Computed values

Crystal  Case  Method  Remark  Enthalpy at 298 K relative to the separated reactants [kJ/mol]
the reactant complex of the gas-phase abstraction ScBr3 + GeH3 → ScBr2 + GeH3Br  doublet  PW6B95-D3(BJ)//ωB97X-D3(BJ)  not checked against measurements  -57.2
gas-phase TaH(CH3O)4 + AlH3 ligand-exchange product complex before dissociation into TaH2(CH3O)3 and AlH2(CH3O)  singlet  PBE0-D3(BJ)//ωB97X-D3(BJ)  not checked against measurements  -156.0